At the SCAN level, In3Al2GaP3As3 (Cm) (remark: doubtful: it includes the strain energy of another functional's geometry) shows a formation energy referenced to the R3m phases of InAlPAs and InGaPAs of 0.802 meV atom⁻¹.